Al8MgSr3 in No. 160, tin at the aluminum position (site 2 of 4), 1 in 32 / HISS (remark: doubtful) / density of states within about 0.4 eV of the Fermi energy: 0.435 states/eV per atom
TiScMgS4 in No. 74, tin at the titanium position, 1 in 4 / DFT-HSE06 / density of states within about 0.4 eV of the Fermi energy: 0.053 states/eV per atom / spin polarisation in the vicinity of the Fermi level: 40.35 % / total magnetic moment per cell: 2.023 Bohr magnetons / maximum site-projected spin moment: 0.884 Bohr magnetons
Hf2TaSe3Te3 in Cm, neutral Te vacancy (next to 2 Hf and 1 Ta), 27-atom cell / HSEsol / density of states within about 0.4 eV of the Fermi energy: 0.338 states/eV per atom
Co4WNb in No. 164, zirconium at the niobium position, 1 in 6 / DFT-r2SCAN / density of states within about 0.4 eV of the Fermi energy: 1.421 states/eV per atom
Ba2YFe3O8 in P4/mmm, Br substituting for O (site 1 of 3), 6.25% Br / DFT-r2SCAN (remark: not the ground state) / density of states within about 0.4 eV of the Fermi energy: 0.094 states/eV per atom / spin polarisation in the vicinity of the Fermi level: -25.05 % / total magnetic moment per cell: 28.56 Bohr magnetons / maximum site-projected spin moment: 3.818 Bohr magnetons
Bi3Se3O in No. 176 / r²SCAN+rVV10 (remark: doubtful) / density of states within about 0.4 eV of the Fermi energy: 0.290 states/eV per atom
Ga4PtRu3 in No. 166, germanium at the gallium position (14-fold site), 1 in 16 / GAM / density of states within about 0.4 eV of the Fermi energy: 0.365 states/eV per atom
TaZrC2 in No. 156, hafnium at the tantalum position (site 2 of 3), 1 in 9 / DFT-PBEsol / density of states within about 0.4 eV of the Fermi energy: 0.261 states/eV per atom